{"compound": "Al2SeS", "system": "sheet, two layers, parallel, Se over Al", "method": "hybrid DFT (HSE06)", "computed direct gap E_g,dir [eV]": 3.366}
{"compound": "L10 PdPt", "system": "1/1 superlattice", "method": "DFT (LDA)", "ħω_p (directional average) [eV]": 7.896, "ħω_p,ab [eV]": 8.023, "ħω_p,c [eV]": 7.634, "ρ × λ (directional average) [10⁻¹⁶ Ω m²]": 4.104, "ρλ figure of merit for basal-plane transport [10⁻¹⁶ Ω m²]": 4.029, "c-axis resistivity scaling figure of merit (ρ_0λ) [10⁻¹⁶ Ω m²]": 4.264}
{"compound": "ordered Zn₀.₅Cd₀.₅Se₀.₅Te₀.₅", "space_group": "P3m1", "system": "3/3 superlattice", "method": "DFT-PBEsol", "heat of formation [eV/atom]": -0.47}
{"compound": "ScBiSe₂Te", "system": "nanosheet, bilayer, 180° twist, Te on top of Sc", "method": "hybrid DFT (HSE06)", "remark": "doubtful", "ionization energy [eV]": 6.59}
{"compound": "Ag₂MnCoO₄", "space_group": "P3̄m1", "system": "1/1 superlattice", "method": "WC", "D(E) averaged from about 0.4 eV below to about 0.4 eV above E_F [states/eV per atom]": 0.345, "spin polarization around the Fermi energy [%]": -53.92, "maximum site-projected spin moment [Bohr magnetons]": 2.056}
{"compound": "Sc₂TaVAl₂As₂", "space_group": "Pm", "system": "1/1 superlattice", "method": "PET-MAD-S 1.6 (machine-learned potential)", "G_VRH [GPa]": 59.94, "VRH Young's modulus [GPa]": 153.5, "highest zone-center phonon frequency of the computed cell [cm⁻¹]": 411.0}
{"compound": "CoNiCu₂", "space_group": "P3m1", "method": "DFT (LDA)", "D(E) averaged from about 0.4 eV below to about 0.4 eV above E_F [states/eV per atom]": 0.937, "spin polarization around the Fermi energy [%]": -55.01, "maximum site-projected spin moment [Bohr magnetons]": 1.600}
{"compound": "ScVSiGe", "space_group": "P2₁", "system": "2/2 superlattice", "method": "DFT (LDA)", "D(E) averaged from about 0.4 eV below to about 0.4 eV above E_F [states/eV per atom]": 0.619}